r2SCAN+rVV10 predicts that B1 Nb1 S1 in R3m, rhombohedral has a calculated Eg (freestanding monolayer) of 0.00 eV. r2SCAN+D4 predicts that 1T'''-MoS2 in P31m, trigonal has a calculated Eg (freestanding monolayer) of 0.97 eV. r2SCAN+rVV10 gives Hf1 O1 Se1 in R-3m, rhombohedral a calculated Eg (freestanding monolayer) of 1.83 eV. r2SCAN+D4 predicts that Cl2 H1 Lu1 O1 in C2/m, monoclinic has a calculated Eg (freestanding monolayer) of 6.25 eV. rev-vdW-DF2 predicts that ZrNF in R-3m has a calculated Eg (freestanding monolayer) of 2.31 eV. rev-vdW-DF2 gives MgTe2 in P-421m a calculated Eg (freestanding monolayer) of 1.21 eV. vdW-DF-cx gives Po1 Se2 in P-3m1, trigonal a calculated Eg (freestanding monolayer) of 0.89 eV. GGA-PBE gives Ge1 Hg2 Se4 in I-42m, tetragonal a calculated Eg (freestanding monolayer) of 1.22 eV. r2SCAN+rVV10 gives Ca2 Te5 Y2 in R-3m, rhombohedral a calculated Eg (freestanding monolayer) of 1.69 eV. optB86b-vdW gives Br1 O1 Y1 in P4/nmm, tetragonal a calculated Eg (freestanding monolayer) of 4.67 eV. r2SCAN+rVV10 gives Mg(BF4)(HF2) in Cmme (orbitals: B F H Mg) a calculated Eg (freestanding monolayer) of 6.91 eV. vdW-DF-cx gives Cl2 Mg1 O8 in P-3, trigonal a calculated Eg (freestanding monolayer) of 5.95 eV. optB86b-vdW predicts that La2TeI2 in R-3m has a calculated Eg (freestanding monolayer) of 0.00 eV. r2SCAN+D4 gives Se2 Te1 in P-3m1, trigonal a calculated Eg (freestanding monolayer) of 0.67 eV. r2SCAN+rVV10 gives B2 F8 Mg1 in P-3m1, trigonal a calculated Eg (freestanding monolayer) of 9.45 eV. r2SCAN+D4 gives Bi2Ge2Te5 in P3m1 a calculated Eg (freestanding monolayer) of 0.60 eV. r2SCAN+rVV10 predicts that Br2 Mg1 in P-3m1, trigonal has a calculated Eg (freestanding monolayer) of 5.76 eV. rev-vdW-DF2 predicts that I1 Sb1 Se1 in R-3m, rhombohedral has a calculated Eg (freestanding monolayer) of 1.28 eV. optB86b-vdW gives Cd(NH3)I2 in Cm a calculated Eg (freestanding monolayer) of 2.10 eV. r2SCAN+D4 predicts that Au1 Br1 Se1 in P2_1/c, monoclinic has a calculated Eg (freestanding monolayer) of 1.11 eV. r2SCAN+rVV10 gives Cl1 Po1 Y1 in Pmmn, orthorhombic a calculated Eg (freestanding monolayer) of 1.10 eV. r2SCAN+rVV10 gives Br2 C1 La2 in P-3m1, trigonal a calculated Eg (freestanding monolayer) of 0.63 eV. vdW-DF3-opt2 predicts that TlNbOBr4 in C2 has a calculated Eg (freestanding monolayer) of 1.19 eV. r2SCAN+rVV10 predicts that Cu1 Li2 Ta1 Te4 in P222, orthorhombic has a calculated Eg (freestanding monolayer) of 1.57 eV. r2SCAN+rVV10 gives Cl1 O1 Y1 in R-3m, rhombohedral a calculated Eg (freestanding monolayer) of 4.85 eV. r2SCAN+rVV10 predicts that Br1 Zr1 in R-3m, rhombohedral has a calculated Eg (freestanding monolayer) of 0.00 eV. vdW-DF3-opt2 gives Br1 O1 Tl1 in Pmmn, orthorhombic a calculated Eg (freestanding monolayer) of 1.00 eV. rev-vdW-DF2 gives beta-ZrNCl a calculated Eg (freestanding monolayer) of 1.91 eV. r2SCAN+rVV10 predicts that Ca1 H1 I1 in P4/nmm, tetragonal has a calculated Eg (freestanding monolayer) of 4.33 eV.